DFT results

compound & space group & functional & remark & result \\
\hline
cubic Pt$_4$RuTa & F$\bar{4}$3m, cubic & HISS & without LO-TO splitting & highest phonon wavenumber at q = 0 (without LO–TO splitting) 315 cm-1 \\
orthorhombic In$_4$PNSb$_2$ & Amm2, orthorhombic & DFT-PBEsol & - & lowest ω$_{opt}$(Γ) (< 0 if imaginary) 30.82 cm-1 \\